First-principles data

According to MS2, Ir7Rh (space group Fm-3m) has a density of states within about 0.2 eV of the Fermi level of 0.920 states/eV per atom.
According to DFT-r2SCAN, NbTa4 (space group R-3m) has a density of states within about 0.2 eV of the Fermi level of 1.282 states/eV per atom.
According to DFT-r2SCAN, Mo2PdSi3 (space group Amm2) has a density of states within about 0.2 eV of the Fermi level of 0.700 states/eV per atom.
According to vdW-DF-C09, Ag2MgSi2Y (space group P-3m1) has a density of states within about 0.2 eV of the Fermi level of 0.329 states/eV per atom.